the reaction Ir(cod)(Cp)* → Ir(Cp)* + cod* on Ir(211) precovered with 7.7 CO per nm², 1.82 nm² cell, cod: 1,5-cyclooctadiene | harmonic transition-state theory on rev-vdW-DF2 (remark: this method missed its lab check on clean surfaces' barriers; the barrier may be too high, as the path starts above the reactants' lowest state; no saddle was found on the path; may be too fast, as any rise to the separated fragments isn't counted) | log10 of the rate constant of the forward reaction in s⁻¹ at 200 °C -49.3 | log10 of the rate constant of the forward reaction in s⁻¹ at 300 °C -38.2 | log10 of the rate constant of the forward reaction in s⁻¹ at 400 °C -30.4 | log10(reaction probability per collision from the gas) at 300 °C, site blocking by the layer ignored -42.4
abstraction of one CH3CH(CH2)CH3 ligand from Al(CH3CH(CH2)CH3)3F* by IrF5* to yield Al(CH3CH(CH2)CH3)2F* and Ir(CH3CH(CH2)CH3)F5* on Al/Ir-terminated IrAl(110) | harmonic transition-state theory on rev-vdW-DF2 (remark: this method missed its lab check on barriers; a bond is so stretched that an adsorbate may be little more than its pieces; the barrier may be far too high, as the path may not begin at the reactant's lowest pose; the path may not begin at the reactant's pose; only an estimate, as no saddle converged) | log10 of the forward rate constant in s⁻¹ at 200 °C, per site at unit coverages 2.2 | log10 of the forward rate constant in s⁻¹ at 300 °C, per site at unit coverages 4.0 | log10 of the forward rate constant in s⁻¹ at 400 °C, per site at unit coverages 5.2 | log10 of the site-normalized backward rate constant in s⁻¹ at unit coverages, 300 °C -3.0